Simulation summary

La6LuSe8 [No. 225] was studied in DFT (r2SCAN), where its Poisson's ratio (Hill average) equals 0.268, its longitudinal speed of sound in a polycrystal equals 4.229 km/s, its transverse speed of sound in a polycrystal equals 2.381 km/s and its elastic Debye temperature equals 254.5 K.

Within DFT-PBEsol, BHf4O3 [No. 221] is found to have a Poisson's ratio (Hill average) of 0.311, a longitudinal speed of sound in a polycrystal of 5.027 km/s, a transverse speed of sound in a polycrystal of 2.633 km/s and an elastic Debye temperature of 384.5 K.

Within DFT (r2SCAN), Br6Cs2NaSb [No. 225] is found to have a Poisson's ratio (Hill average) of 0.270, a longitudinal speed of sound in a polycrystal of 2.770 km/s, a transverse speed of sound in a polycrystal of 1.556 km/s and an elastic Debye temperature of 155.0 K.

zinc blende AlSb was studied in DFT-PBEsol, where its Poisson's ratio (Hill average) equals 0.273, its Vickers hardness (empirical estimate) equals 4.390 GPa, its longitudinal speed of sound in a polycrystal equals 4.683 km/s, its transverse speed of sound in a polycrystal equals 2.618 km/s and its elastic Debye temperature equals 282.1 K. Measurements on it find a Poisson's ratio of 0.33 (zincblende), a Knoop hardness of 4 GPa, a longitudinal speed of sound of 4.85 km/s (298 K), a transverse speed of sound of 2.84 km/s and a Debye temperature of 292 K (zincblende, 300 K).

Within DFT (r2SCAN), CaCu4Y [No. 216] is found to have a Poisson's ratio (Hill average) of 0.325, a longitudinal speed of sound in a polycrystal of 4.464 km/s, a transverse speed of sound in a polycrystal of 2.275 km/s and an elastic Debye temperature of 295.2 K.

In3N4Sc [No. 221] was studied in DFT (LDA), where its Poisson's ratio (Hill average) equals 0.261, its longitudinal speed of sound in a polycrystal equals 6.762 km/s, its transverse speed of sound in a polycrystal equals 3.846 km/s and its elastic Debye temperature equals 556.3 K.

BaCa3O4 [No. 221] (on the lattice of SrCa3O4) was studied in WC, where its Poisson's ratio (Hill average) equals 0.291, its longitudinal speed of sound in a polycrystal equals 7.259 km/s, its transverse speed of sound in a polycrystal equals 3.938 km/s and its elastic Debye temperature equals 536.2 K.

MgNi4Zr [No. 216] was studied in DFT-PBEsol, where its Poisson's ratio (Hill average) equals 0.296, its longitudinal speed of sound in a polycrystal equals 6.073 km/s, its transverse speed of sound in a polycrystal equals 3.267 km/s and its elastic Debye temperature equals 462.4 K.

ScIr2Ga [Fm-3m] was studied in DFT (r2SCAN), where its Poisson's ratio (Hill average) equals 0.290, its longitudinal speed of sound in a polycrystal equals 5.055 km/s, its transverse speed of sound in a polycrystal equals 2.749 km/s and its elastic Debye temperature equals 369.7 K.

Within vdW-DF-C09, rock-salt InN [Fm-3m] (at 1 GPa) is found to have a Poisson's ratio (Hill average) of 0.242, a longitudinal speed of sound in a polycrystal of 6.153 km/s, a transverse speed of sound in a polycrystal of 3.588 km/s and an elastic Debye temperature of 506.7 K. When InN (P63mc) at ambient pressure is measured, the Debye temperature is 660 K (298 K).

Ni3S4Sn [No. 215] was studied in vdW-DF-C09, where its Poisson's ratio (Hill average) equals 0.306, its longitudinal speed of sound in a polycrystal equals 4.607 km/s, its transverse speed of sound in a polycrystal equals 2.436 km/s and its elastic Debye temperature equals 318.2 K.

Within DFT-PBEsol, NbO3Pb [No. 221] is found to have a Poisson's ratio (Hill average) of 0.418.